## CaAlSnN3 (space group Cm)
HSE06 results
calculated minimum direct energy gap: 2.89 eV
ρ_calc: 4.47 g/cm^3

## TmLuO2(O2) (space group P2/m)
r2SCAN+rVV10 results
ρ_calc: 9.33 g/cm^3
formation energy with respect to competing phases: 1 meV per atom

## chalcopyrite silver indium ditelluride
r2SCAN results
ρ_calc: 5.82 g/cm^3
formation energy with respect to competing phases: -37 meV per atom
cohesive energy per atom: 2.83 eV atom⁻¹
experiment: density = 6.12 g/cm³ (chalcopyrite, X-ray), cohesive energy = 2.68 eV per atom (mass spectrometry)

## AgBeGaTe3 (space group #19)
r2SCAN+rVV10 results
net magnetization: 0.0 μ_B/atom

## Cu2Au7 (space group #162)
r2SCAN results
calculated Eg: 0.0 eV

## YGe15Si2 (space group #164)
PBEsol results
formation energy per atom: -0.1 eV atom⁻¹

## CuAlP2Se6 (space group #146)
r2SCAN results
net magnetization: 0.0 μ_B/atom

## Tb4ReGa12 (space group #229)
r2SCAN results
B0: 91 GPa

## MoCr2C2 (space group #63)
r2SCAN results
net magnetization: 0.0 μ_B/atom

## Ni8In3GaN2 (space group #11)
r2SCAN results
B0: 160 GPa

## Y6ScZr3Pt6 (space group #149)
r2SCAN results
remark: the magnetic order is undecided
max. atomic moment: 0.26 Bohr magnetons
net magnetization: 0.00 T
abs((N_↑ − N_↓)/(N_↑ + N_↓)) at EF: 0.00 %
lowest energy among non-FM spin configurations, referenced to FM: -3 meV per magnetic atom

## Ga4Sb3As (space group #121), Mg at the Ga position
the study of a defect (r2SCAN+rVV10, against HSE06's band edges) results
ΔHf of the defect at EF = E_VBM + Eg/2 in its most favorable growth limit: 0.53 eV

## Cu3Sc2InO6 (space group #193)
HSE06 results
calculated Eg: 3.2 eV

## Mg4NbRh4Ga (space group R-3m)
r2SCAN results
calculated Eg: 0.0 eV

## Sr3Zn2As2S2 (space group R-3m)
HSE06 results
calculated minimum direct energy gap: 1.43 eV

## YGaTe (space group P-3m1), (0001) surface
r2SCAN results
surface formation energy: 0.0 J m-2